Computed values

rev-vdW-DF2//r2SCAN+rVV10 run on O-covered Ir(111) at a coverage of 3.9 O atoms/nm², starting from the clean surface, reaction H2O(g) → O(surface) + H2(g), cell area 0.76 nm² (remark: r2SCAN+rVV10 missed its lab check) finished: mean reaction energy (from zero up to this coverage) = 0.56 eV
r2SCAN+rVV10 run on Ge(111) surface with each topmost Ge atom bonded to one H atom, etch step (*Ge)GeF3 → *GeF + GeF2(g) (GeF2 leaving; once the site has reacted with 2 HF), in-plane cell area of 1.25 nm² (remark: may include the relief of strain in an etched pit) finished: zero-point correction to the reaction energy (to the separated products) = -0.06 eV
HSE06 hybrid DFT run on corundum (Al₂O₃), La_Al–C_Al complex, energetically preferred configuration in each charge state (remark: the supercell may bias an open shell's anisotropy; not checked against measurements) finished: change in formation energy at a hydrostatic volume change of -1.5% (charge 0) = 480 meV, change in formation energy at a hydrostatic volume change of +1.5% (charge 0) = -480 meV, change in formation energy at -2% biaxial strain in the (001) plane (charge 0) = 1390 meV, change in formation energy at +2% biaxial strain in the (001) plane (charge 0) = -1387 meV, change in formation energy at -1% strain under uniaxial stress along [100] in the most favourable orientation (charge 0) = 174 meV, change in formation energy at +1% strain under uniaxial stress along [100] in the most favourable orientation (charge 0) = -352 meV
RPBE on r2SCAN+rVV10 geometries run on capacitor at V = 0 (film: wurtzite Al₀.₆₇Sc₀.₃₃N (0001), both electrodes: TiN (111) with Ti termination), 8 cation planes thick, ordered alloy with zigzag chains of the rarer cation, rock-salt TiN strained to fit the film, abrupt single-domain model, with 1 N removed and 1 O added for each outermost cation at its top interface, at the top electrode (remark: the same calculation in r2SCAN+rVV10 missed its lab check; the electrode is strained by up to 5.6%; a band edge is near the Fermi level in r2SCAN+rVV10, so carriers may spill into the film; includes any change in the interface's bonding) finished: change in the electron barrier on polarization switching (pointing away from the electrode minus toward it) = 0.92 eV
PBEsol ΔSCF on r2SCAN+rVV10 geometries run on bare In0.5Ga0.5As(110), Ga atom (in C2H6Ga; bonded to 2 C, and to As of the surface) of reacted GaMe3 (split into C2H6Ga (on As) and CH3 (on Ga)), coverage 0.69 per nm² (remark: not checked against measurements; the alloy is an ordered stand-in; other products may be lower) finished: core-level Ga 2p3/2 binding-energy shift (relative to Ga bonded to 3 C in gaseous GaMe3) = -1.01 eV
DFT-LDA run on vacancy-compensated Gd-doped Pca2₁ Hf₀.₂₅Zr₀.₇₅O₂, Gd on 6.25% of cation sites and vacancies on 1.56% of O sites, fully relaxed (zero stress), one Zr₂₃Hf₇Gd₂O₆₃ SQS realization, single ferroelectric domain, Voigt axes 1 ∥ long lattice vector and 3 ∥ P counted from fluorite (remark: not checked against measurements) finished: elastic constant C44 = 83 GPa, elastic constant C55 = 82 GPa, elastic constant C66 = 117 GPa
RPBE run on dangling bond of As3≡Ga• type near the In₀.₅Ga₀.₅As(110)/Al₂O₃ interface, 0.8 Å into the In0.5Ga0.5As from interface 2, the lower (110) face of In0.5Ga0.5As against Al2O3, total charge 0, reaction: Ga-H → bare Ga + H in a nearby bond (remark: one path at one site in one model; the bonds that change differ from those named; the products have a lower arrangement; not checked against measurements) finished: reverse barrier = 0.46 eV, reaction energy (final less initial state) = 0.90 eV
ωB97M-V/SMD//B3LYP-D4 run on the aqueous cleavage of the Ge-Si bond of Ge(OH)3-SiH3 (a cluster model of SiGe) by F⁻ with NH4⁺, 3 further explicit waters, etchant at 1 mol/L, its parts already together, associative path (remark: this method missed its lab check) finished: Gibbs energy of the reactant complex relative to the separated reactants (25 °C) = 15.9 kJ/mol, Gibbs energy of the first transition state relative to the separated reactants (Ge-F forms, 25 °C) = 25.0 kJ/mol, Gibbs energy of the intermediate relative to the separated reactants (adduct, 25 °C) = 21.4 kJ/mol, Gibbs energy of the second transition state relative to the separated reactants (Ge-Si breaks and H transfer, 25 °C) = 149.0 kJ/mol, Gibbs energy of the product complex relative to the separated reactants (25 °C) = -7.5 kJ/mol
r2SCAN+rVV10 run on a 4-atom Ru cluster on hydroxylated monoclinic HfO2(-111), with 2.3 terminal OH and 2.3 bridging OH per nm² (remark: this method missed its lab check; reactions weren't searched for, so a lower one may exist) finished: energy of a form that breaks surface bonds, relative to the lowest intact form = -0.73 eV
LC-ωPBE-D3(BJ)/SMD//B3LYP-D4 run on the aqueous cleavage of the Si-O bond of Si(OH)3-OB(OH)3⁻ (a cluster model of borosilicate glass) by HO2⁻ (keeping its O-O bond), 3 further explicit waters, etchant at 1 mol/L, an alternative to the lowest path found, associative path (remark: this method missed its lab check; continuum solvation is poor at so high a charge) finished: Gibbs energy barrier at 25 °C (largest rise from the reactants or any minimum reached first) = 71.0 kJ/mol
PBEsol on HSE06 geometries run on GaN, Si_Ga–Li_Ga complex, charge 0, spin 1/2, about Cs symmetry, nucleus: N with 4 Ga at 1.95 Å, 3.0 Å from the atom with the most spin finished: isotropic ¹⁴N hyperfine coupling a = 2.70 MHz, axial ¹⁴N hyperfine coupling b (A∥ = a + 2b) = 2.75 MHz, quadrupole coupling eQVzz/h of ¹⁴N = 0.28 MHz, net spin on the atom (in its Voronoi cell) = 0.051 electrons
optB88-vdW//rev-vdW-DF2 run on the reaction Ti(N(CH3)2)4(g) + 2 SiH2Cl2(g) → TiSi2(s) + 2 HN(CH3)2(g) + 2 CH3NCH2(g) + 4 HCl(g) (remark: this method missed its lab check, putting depositions too far uphill) finished: electronic reaction energy = 6.00 eV, reaction free energy with each gas at 1 bar (200 °C) = 2.57 eV, reaction free energy with each gas at 1 bar (300 °C) = 1.90 eV, reaction free energy with each gas at 1 bar (400 °C) = 1.23 eV
r2SCAN on r2SCAN+rVV10 geometries run on bare Rh(111), surface Rh atom (bonded to 9 Rh, and to Ti of the adsorbate; level with the adsorbate-free surface's top heavy atom) beside intact adsorbed Ti(OMe)4, coverage 1.01 per nm² finished: Bader charge of Rh (ground state) = -0.32 e, Bader charge of Rh (with the core hole, counting its charge) = -0.39 e
r2SCAN meta-GGA run on α-phase Ga₂O₃ (space group R-3c) with 6.25% of the Ga atoms replaced by Ta (2.6×10²¹ cm⁻³), neutral dopants arranged periodically, fixed undoped r2SCAN cell, without spin-orbit interaction (remark: not checked against measurements; dopant states pin the Fermi level, so the carrier count is an estimate) finished: mean energy of the second-lowest majority-spin Ta d level in the conduction band (above the valence band edge) = 5.38 eV, bottom of the second-lowest majority-spin Ta d level in the conduction band (above the valence band edge) = 5.28 eV, top of the second-lowest majority-spin Ta d level in the conduction band (above the valence band edge) = 5.43 eV, filling of the second-lowest majority-spin Ta d level in the conduction band = 0.0 %, share on Ta of the second-lowest majority-spin Ta d level in the conduction band = 71 %
HISS run on rutile GeO₂ in No. 136, N_O, M_tot = 1 μ_B at q = +4, M_tot = 0 μ_B at q = +3, metastable state at q = +3 (remark: it has rearranged away from the named sites; the same atoms are lower as another defect; one charge is never the lowest (negative U); such values missed their lab check) finished: emission width at 0 K (electron capture at charge +4) = 0.76 eV
GGA-PBEsol run on H/Si(111) (H-capped everywhere but the reacting site), band of the wag of SiH2 bonded to two Si (one mode per cell) at the reacting site after the step Si2H6(g) → Si2H5* + H* (at two neighbouring top atoms (bare Si and bare Si)), simulation cell of 1.2 nm² (remark: not checked against measurements; the product may have lower forms) finished: infrared intensity (per cell, field normal to the surface) = 57 km/mol
HISS run on V_O–H complex near the Si(001)/SiO₂ interface, at a depth of 0.5 Å in amorphous SiO₂ from interface 1 (remark: one site in one model; not checked against measurements) finished: binding energy (positive if bound) relative to a free H atom (charge +1 before and after) = 4.49 eV, binding energy (positive if bound) relative to a free H atom (charge 0 before and after) = 1.16 eV, binding energy (positive if bound) relative to a free H atom (Fermi level at the VBM of Si) = 2.29 eV, binding energy (positive if bound) relative to a free H atom (Fermi level at mid-gap of Si) = 1.59 eV, binding energy (positive if bound) relative to a free H atom (Fermi level at the CBM of Si) = 1.20 eV
r2SCAN meta-GGA run on H_i near the m-ZrO₂(001)/a-SiO₂ interface, z = 0.1 Å into a-SiO₂ (z = 0 at interface 1), nearest bonded atoms 1 O at q = +1, 1 Si and 1 Zr at q = -1 (remark: one site in one model; a metastable level in HSE06; the H stays a proton, with its electrons on the stack's own atoms; a charge may be bound only by the small cell; the same calculation in HSE06 missed its lab check) finished: transition level above valence band of monoclinic ZrO2 (0/-1) = 2.90 eV
harmonic transition-state theory on r2SCAN+rVV10//rev-vdW-DF2 run on the reaction AlH2* + NiCl2* → AlH2Cl* + NiCl* on Al-terminated NiAl(100) (remark: the same calculation in rev-vdW-DF2 missed its lab check on barriers) finished: log10 of the forward rate constant in s⁻¹ (200 °C, per site at unit coverages) = 8.6, log10 of the forward rate constant in s⁻¹ (300 °C, per site at unit coverages) = 9.2, log10 of the forward rate constant in s⁻¹ (400 °C, per site at unit coverages) = 9.6
r2SCAN+rVV10 run on a-Si₂N₂O (1.7 NH₂ nm⁻², 3.4 OH nm⁻², 3.4 NH nm⁻²), etch step (*O)Si(OH)3 + H2O(g) → *OH + Si(OH)4(g) (H2O breaking the last Si-O back bond; once the site has reacted with 2 H2O), initial coordination shell of the reacting Si: 4 O at 1.62, 1.63, 1.63 and 1.68 Å, scissile bond 1.68 Å, supercell area 1.18 nm² (remark: one patch of a glass that a learned potential made; one site of one small amorphous model; the surface is metastable, as it has a lower form; so low a frequency is only rough) finished: lower bound on the transition state's imaginary frequency = 181 cm-1
DD-r2SCAN run on InP, S_P–P_In complex, energetically preferred configuration in each charge state finished: lowest principal value of the elastic dipole (positive if it expands the crystal) (charge +1, Fermi level at the valence band top) = -8.5 eV, middle principal value of the elastic dipole (positive if it expands the crystal) (charge +1, Fermi level at the valence band top) = -8.5 eV, highest principal value of the elastic dipole (positive if it expands the crystal) (charge +1, Fermi level at the valence band top) = 9.2 eV
r2SCAN on HSE06 geometries run on MgO, Va_Mg–Ti_Mg complex, charge -2, spin 1, about C2v symmetry, nucleus: Ti with 6 O at 2.09 to 2.21 Å, part of the defect and with the most spin (remark: transition-metal guests' couplings missed their lab check; much of the isotropic part may be the PAW potential's error; the orbital term is left out, and may be large; in a test radical the isotropic part was over 25% off the all-electron value) finished: isotropic ⁴⁷Ti hyperfine coupling a = 23.9 MHz
RPBE//rev-vdW-DF2 run on reaction Al(N(CH3)2)* + H* → Al* + HN(CH3)2* on Al-terminated D023-ZrAl3(110) (remark: this method puts whole depositions too far uphill) finished: reaction energy (each species adsorbed separately) = -0.11 eV
PBE0-D3(BJ)/SMD//B3LYP-D4 run on aqueous reaction HOCl + H15FOSi10 (SMILES O[Si]1(F)[SiH]2[SiH2][SiH]3[SiH2][SiH]([SiH2]2)[SiH2][SiH]1[SiH2]3) → HCl + H15FO2Si10 (SMILES O[Si]1(F)O[SiH]2[SiH2][SiH]3[SiH2][SiH]([SiH2]2)[SiH2][SiH]1[SiH2]3), undissociated solutes at 1 mol L⁻¹ in pure water, no explicit solvent molecules (remark: checked against only a few measurements) finished: Gibbs energy of reaction at 25 °C = -408.3 kJ/mol
DFT-LDA run on C-doped antipolar Pbca ZrO₂ (3.12% of anion sites) with charge-compensating vacancies on 3.12% of the O sites, fully relaxed Zr₃₂C₂O₆₀ supercell (remark: not checked against measurements) finished: energy relative to the polar Pca21 phase = -5.3 meV per formula unit
transition-state theory on r2SCAN+rVV10 run on a-SnO₂, one He atom, at one cell's bottleneck, in a ring of 4 Sn and 4 O atoms, centred 1.54 Å from the nearest atom of the undisturbed glass, closest contact He to O 1.95 Å (remark: not checked against measurements; a learned potential made the glass; bonds of the glass change; uncertain by an order of magnitude or more; a real film may be far more permeable) finished: log10 of the permeability in mol/(m s Pa) (that cell's, dilute gas, 25 °C) = -39.8, log10 of the permeability in mol/(m s Pa) (that cell's, dilute gas, 200 °C) = -30.0, log10 of the permeability in mol/(m s Pa) (that cell's, dilute gas, 400 °C) = -25.1
HSE06 hybrid DFT run on Zn_i near the a-Al₂O₃/a-InGaZn₄O₇ interface, 0.7 Å into the amorphous Al2O3 from interface 1, bonded to 4 O at charge +2 (remark: one site in one model; shallow levels aren't counted; includes a wider rearrangement of the stack) finished: stable charge across the gap of amorphous InGaZn4O7 = 2 e
HSE06 on r2SCAN geometries run on amorphous In-Zn-O with In:Zn = 2:1, Zn atom (bonded to 4 O at 1.93 to 2.09 Å), no defects, quench #5 (remark: such values missed their lab check; a learned potential made the glass) finished: quadrupole coupling C_Q of ⁶⁷Zn = 29.0 MHz
ωB97M-V/SMD//B3LYP-D4 run on second transition state in the aqueous cleavage of the Si-H bond of Si-H at a corner of a ten-atom cage cut from silicon and capped with H, as on a (111) face (a cluster model of silicon) by water (helped by H3PO4), 3 further explicit waters, etchant at 1 mol/L, associative path; at this point: Si-H breaks and 2 H transfers finished: Si-H Wiberg bond order (bond to the leaving group) = 0.39, intrinsic atomic orbital charge on the central Si = 0.51 e, intrinsic atomic orbital charge on the leaving H = -0.29 e
RPBE run on Re lattice diffusion in bcc Mo (remark: the same calculation in r2SCAN missed its lab check) finished: energy of the substitutional Re above the most stable state of Re there = 0.00 eV, energy of the pair of substitutional Re and a vacancy on Mo sites above the most stable state of Re there = 2.60 eV
r2SCAN meta-GGA run on an O vacancy near the interface of SiO2 on Si0.75Ge0.25(001) strained to Si, 5.7 Å into the amorphous SiO2 from interface 1, total charge 0, reaction: Si-Si + HCl → Si-Cl + H-Si (remark: one path at one site in one model; an end point may not be fully relaxed; may include a change elsewhere in the stack; more than one step, with one saddle converged; the reactants have a lower arrangement; not checked against measurements) finished: forward barrier = 1.31 eV
harmonic transition-state theory on RPBE//rev-vdW-DF2 run on reaction Ru(chd)(CO)* → Ru(chd)* + CO* on Ru(0001), chd: 1,3-cyclohexadiene (remark: an adsorbate's ring lies on the surface, and has nearly left its metal) finished: log10 of the forward rate constant in s⁻¹ (200 °C) = 13.0, log10 of the forward rate constant in s⁻¹ (300 °C) = 13.1, log10 of the forward rate constant in s⁻¹ (400 °C) = 13.1